[r2SCAN+rVV10] CaGe3Se4 (#6): elastic tensor component C44 = 11.9 GPa, elastic tensor component C55 = 8.6 GPa, elastic tensor component C66 = 46.5 GPa, elastic tensor component C15 = 5.9 GPa, elastic tensor component C25 = 2.7 GPa, elastic tensor component C35 = -1.1 GPa
[DFT-r2SCAN] Ta3Mn2Ru (P4/mmm): formation energy from the elements = -0.23 eV/atom